Computed values

We ran HSE06 on a (11-20)-oriented surface of rhombohedral Ni2MoSi3 (R3m, #160) (t_film = 7.5 Å) and found that its computed bandgap energy is 0.00 eV.

When a free-standing 2D crystal of monoclinic ZrHf3S2Se6 (Pm, #6) (2-layer stack) is calculated with HSE06+D3, the computed bandgap energy is 1.26 eV.

We ran r2SCAN on Ti2Te3 (C2/m) and found that its computed bandgap energy is 0.00 eV.

We ran HSE06 on Mn6CoNiP8 (Cm) and found that its computed bandgap energy is 0.00 eV.

We ran sX-LDA on rhombohedral Ba4Si5Ge3 (R3, #146) (remark: doubtful: the gap is so narrow that the bands may be crossed or inverted) and found that its computed bandgap energy is 0.13 eV.

We ran HSE06 on the (010) surface of Pb3SSe2 (P21/m) (6.4 Å film) and found that its computed bandgap energy is 1.18 eV.

When a (101)-oriented surface of tetragonal In5Rh4Ir (P4/mmm, #123) (t_film = 12.2 Å) is calculated with TM, the computed bandgap energy is 0.00 eV.

We ran r2SCAN on a (010)-oriented surface of monoclinic CdMgSSe (Cm, #8) (t_film = 10.4 Å) and found that its computed bandgap energy is 2.67 eV.